Computed values

crystal	space group	case	functional	surface energy [J/m²]
monoclinic Ba<sub>2</sub>Pd<sub>2</sub>Pb	C2/c, #15	(100) slab	r2SCAN	0.52
orthorhombic CaThIr	Pnma, #62	(201) slab	r²SCAN+rVV10	1.08
hexagonal AcPdGe	P6<sub>3</sub>/mmc, #194	(10-13) slab	r2SCAN	1.06
trigonal Cu<sub>2</sub>GaAl<sub>2</sub>	P-3m1, #164	(10-11) slab	r2SCAN	1.20
LaIr2Al2	P4/nmm	(001) surface, another cut	PBE	1.52
orthorhombic ReOs	Pmma, #51	(100) slab	r2SCAN	3.04
cubic La<sub>2</sub>ScMg	Fm-3m, #225	(111) slab	PBE	0.92
tetragonal KBeAs	P4/nmm, #129	(001) slab	r²SCAN+rVV10	0.17